Calculated properties

1. BHBr₂* on Mo(111): detailed balance with unit sticking on r2SCAN+rVV10//rev-vdW-DF2 (remark: the same calculation in rev-vdW-DF2 missed its lab check on binding energies) log10 k_des (s⁻¹) at 200 °C -17.0, log10 k_des (s⁻¹) at 300 °C -11.2, log10 k_des (s⁻¹) at 400 °C -7.1